Relaxed structures from a DFT study of these cases:
- solid Hg(C9H18NS2)2 (C9H18NS2 has SMILES CC(C)CN(CC(C)C)C(=S)[S-]); molecular crystal
- gaseous Hg(C9H18NS2)2 (C9H18NS2 has SMILES CC(C)CN(CC(C)C)C(=S)[S-])

They can include metastable forms, forms that only their symmetry keeps from distorting, and reference structures, such as a clean host or a free molecule. Many lattices were held, and may come from another functional.

The crystal (Hg(C9H18NS2)2), relaxed in rev-vdW-DF2 with the lattice free:
{"group": "C2/c", "cell": {"a": 26.095, "b": 13.489, "c": 13.885, "beta": 97.18}, "sites": [["C", "8f", 0.0285, 0.385, 0.895], ["C", "8f", 0.0307, 0.0888, 0.3701], ["C", "8f", 0.0543, 0.0871, 0.9195], ["C", "8f", 0.0595, 0.2999, 0.1499], ["C", "8f", 0.0615, 0.0032, 0.8484], ["C", "8f", 0.0669, 0.4633, 0.3301], ["C", "8f", 0.0791, 0.435, 0.8772], ["C", "8f", 0.1105, 0.3696, 0.8164], ["C", "8f", 0.1175, 0.2945, 0.1842], ["C", "8f", 0.1182, 0.0284, 0.3502], ["C", "8f", 0.1286, 0.3461, 0.4142], ["C", "8f", 0.1367, 0.3861, 0.2439], ["C", "8f", 0.1484, 0.2829, 0.0984], ["C", "8f", 0.1612, 0.0955, 0.758], ["C", "8f", 0.1865, 0.0798, 0.9349], ["C", "8f", 0.23, 0.0059, 0.9682], ["C", "8f", 0.2357, 0.484, 0.6106], ["C", "8f", 0.2393, 0.4535, 0.939], ["H", "8f", 0.0034, 0.372, 0.8262], ["H", "8f", 0.0067, 0.4303, 0.9418], ["H", "8f", 0.0109, 0.0719, 0.1359], ["H", "8f", 0.0132, 0.1082, 0.9142], ["H", "8f", 0.0357, 0.3123, 0.9301], ["H", "8f", 0.0361, 0.1497, 0.3193], ["H", "8f", 0.0365, 0.3007, 0.2114], ["H", "8f", 0.0377, 0.4248, 0.3672], ["H", "8f", 0.0431, 0.1162, 0.4443], ["H", "8f", 0.0469, 0.2355, 0.1044], ["H", "8f", 0.0478, 0.0296, 0.7743], ["H", "8f", 0.05, 0.3673, 0.106], ["H", "8f", 0.0513, 0.473, 0.2532], ["H", "8f", 0.0668, 0.0643, 0.9953], ["H", "8f", 0.0762, 0.1537, 0.9037], ["H", "8f", 0.0884, 0.352, 0.7453], ["H", "8f", 0.1019, 0.4492, 0.9484], ["H", "8f", 0.1206, 0.2988, 0.8535], ["H", "8f", 0.1216, 0.0809, 0.2905], ["H", "8f", 0.1251, 0.229, 0.2318], ["H", "8f", 0.1284, 0.4537, 0.2], ["H", "8f", 0.1308, 0.0673, 0.4189], ["H", "8f", 0.134, 0.219, 0.0537], ["H", "8f", 0.1445, 0.3493, 0.0516], ["H", "8f", 0.1471, 0.4046, 0.8029], ["H", "8f", 0.1604, 0.0842, 0.9913], ["H", "8f", 0.1789, 0.3818, 0.2641], ["H", "8f", 0.1898, 0.2711, 0.1226], ["H", "8f", 0.2029, 0.1542, 0.9265], ["H", "8f", 0.2039, 0.434, 0.5825], ["H", "8f", 0.2088, 0.4938, 0.4109], ["H", "8f", 0.2118, 0.0645, 0.4872], ["H", "8f", 0.2186, 0.4474, 0.1351], ["H", "8f", 0.2207, 0.3822, 0.9529], ["H", "8f", 0.2355, 0.0585, 0.1182], ["H", "8f", 0.2425, 0.0515, 0.3253], ["Hg", "8f", 0.1756, 0.223, 0.5847], ["N", "8f", 0.1122, 0.3977, 0.3332], ["N", "8f", 0.1552, 0.0528, 0.8433], ["S", "8f", 0.0976, 0.3528, 0.5157], ["S", "8f", 0.1254, 0.0592, 0.6516], ["S", "8f", 0.1835, 0.2713, 0.4148], ["S", "8f", 0.207, 0.1901, 0.7559]]}

A free molecule (18 C, 36 H, 1 Hg, 2 N and 4 S atoms), relaxed in rev-vdW-DF2:
61
pbc="F F F"
H 2.5 0.971 -5.971
H 2.448 0.738 -4.207
H 1.005 1.321 -5.063
H 2.437 3.352 -6.961
H 0.971 3.734 -6.029
H 2.419 4.762 -5.874
H 4.166 5.607 -1.809
H 2.587 5.123 -1.122
H 3.874 5.728 -0.059
H 6.076 2.669 -0.271
H 6.277 4.114 -1.297
H 5.928 4.295 0.438
H -0.862 -6.947 2.206
H -2.619 -6.747 2.397
H -1.842 -6.365 0.838
H -1.077 -3.772 4.246
H -2.148 -5.186 4.463
H -0.404 -5.414 4.198
H -5.181 -2.64 1.45
H -5.863 -3.154 3.019
H -6.521 -1.732 2.178
H -6.132 -0.274 4.239
H -5.444 -1.646 5.137
H -4.503 -0.143 4.946
H 0.985 3.476 -3.499
H 2.465 4.461 -3.418
H 4.467 3.222 -2.852
H 4.353 1.793 -1.793
H -3.617 -4.391 2.441
H -2.837 -4.115 0.864
H -2.616 -1.415 4.015
H -3.493 -2.962 4.117
H 3.67 2.845 -4.854
H 3.677 3.238 0.103
H -0.608 -4.469 1.889
H -4.351 -0.52 2.486
S 0.015 1.784 -2.038
S 2.331 0.858 -0.392
S -1.605 -0.121 1.991
S -1.082 -2.36 0.079
C 1.703 1.851 -1.653
C -1.824 -1.767 1.524
N 2.527 2.673 -2.339
N -2.574 -2.594 2.283
C 2.104 1.383 -5.03
C 2.073 3.723 -5.991
C 3.675 5.114 -0.951
C 5.705 3.69 -0.453
C -1.718 -6.313 1.931
C -1.272 -4.802 3.91
C -5.592 -2.278 2.404
C -5.202 -0.827 4.439
C 2.084 3.431 -3.515
C 3.946 2.8 -1.976
C -2.7 -4.022 1.954
C -3.288 -2.096 3.468
C 2.563 2.83 -4.848
C 4.205 3.694 -0.753
C -1.501 -4.873 2.4
C -4.604 -1.373 3.141
Hg -0.159 0.037 -0.175

A free molecule (18 C, 36 H, 1 Hg, 2 N and 4 S atoms), relaxed in rev-vdW-DF2:
61
pbc="F F F"
H -0.335 -2.969 6.77
H -1.347 -1.569 6.339
H -2.099 -3.158 6.639
H 0.055 -4.839 5.074
H -1.696 -5.098 4.906
H -0.692 -4.768 3.465
H -5.5 -3.535 3.167
H -4.855 -1.924 2.741
H -6.234 -2.596 1.847
H -4.279 -5.215 -0.046
H -5.143 -5.528 1.483
H -5.904 -4.536 0.218
H 0.601 7.049 -2.023
H 1.296 6.607 -3.599
H -0.257 5.901 -3.079
H 3.497 5.885 -2.348
H 2.729 6.328 -0.806
H 3.381 4.691 -1.023
H 2.174 2.019 -5.184
H 3.685 2.86 -5.631
H 3.445 1.154 -6.072
H 5.623 0.497 -4.911
H 5.92 2.181 -4.418
H 5.872 0.887 -3.192
H -2.447 -1.434 4.144
H -3.207 -3.035 4.332
H -3.137 -4.594 2.773
H -2.337 -4.363 1.198
H 2.228 4.24 -3.941
H 0.621 3.638 -3.461
H 4.17 2.124 -1.918
H 4.112 3.444 -3.113
H -0.2 -2.467 4.314
H -4.126 -2.788 0.51
H 0.887 4.685 -1.227
H 3.45 0.506 -3.654
S -1.404 -2.237 0.021
S -0.774 -0.503 2.374
S 2.346 0.479 -1.056
S -0.139 2.077 -1.52
C -1.541 -1.899 1.711
C 1.551 1.835 -1.775
N -2.247 -2.729 2.508
N 2.252 2.703 -2.534
C -1.221 -2.654 6.199
C -0.841 -4.512 4.525
C -5.277 -2.853 2.328
C -4.946 -4.767 0.708
C 0.739 6.217 -2.73
C 2.852 5.511 -1.533
C 3.264 1.901 -5.284
C 5.415 1.243 -4.129
C -2.311 -2.512 3.961
C -2.978 -3.877 1.952
C 1.62 3.912 -3.083
C 3.672 2.472 -2.838
C -1.071 -3.012 4.719
C -4.33 -3.509 1.321
C 1.492 5.061 -2.071
C 3.91 1.459 -3.969
Hg 0.012 -0.082 -0.079
